r²SCAN run on monoclinic As2Pd6Sb (C2/m, no. 12) finished: interband ε_2 at 0.5 eV = 102, interband ε_2 at 0.75 eV = 60, interband ε_2 at 1 eV = 46, interband ε_2 at 1.25 eV = 39, interband ε_2 at 1.5 eV = 28, interband ε_2 at 2 eV = 19
r²SCAN run on monoclinic GaPd2Pt8 (C2/m, no. 12) finished: interband ε_2 at 0.5 eV = 183, interband ε_2 at 0.75 eV = 110, interband ε_2 at 1 eV = 74, interband ε_2 at 1.25 eV = 52, interband ε_2 at 1.5 eV = 39, interband ε_2 at 2 eV = 25
r²SCAN run on Y2Zn2Sn (Cmmm) finished: interband ε_2 at 0.5 eV = 45, interband ε_2 at 0.75 eV = 23, interband ε_2 at 1 eV = 15, interband ε_2 at 1.25 eV = 22, interband ε_2 at 1.5 eV = 19, interband ε_2 at 2 eV = 19
r²SCAN run on tetragonal Hf2MgZr3 (P4/mmm, no. 123) finished: interband ε_2 at 3 eV = 13, interband ε_2 at 5 eV = 7.6
r²SCAN run on monoclinic Nb2SSe2 (P2_1/m, no. 11) finished: interband ε_2 at 0.5 eV = 38, interband ε_2 at 0.75 eV = 23, interband ε_2 at 1 eV = 15, interband ε_2 at 1.25 eV = 9.4, interband ε_2 at 1.5 eV = 7.0, interband ε_2 at 2 eV = 9.8
r²SCAN run on hexagonal NPZr2 (P6_3/mmc, no. 194) finished: interband ε_2 at 0.5 eV = 57, interband ε_2 at 0.75 eV = 49, interband ε_2 at 1 eV = 40, interband ε_2 at 1.25 eV = 31, interband ε_2 at 1.5 eV = 25, interband ε_2 at 2 eV = 18
r2SCAN+rVV10 run on monoclinic AsSc4Te4 (C2/m, no. 12) finished: interband ε_2 at 3 eV = 9.0, interband ε_2 at 5 eV = 7.3
r²SCAN run on Au4InGaBi2 (P2/m) finished: interband ε_2 at 3 eV = 10, interband ε_2 at 5 eV = 3.9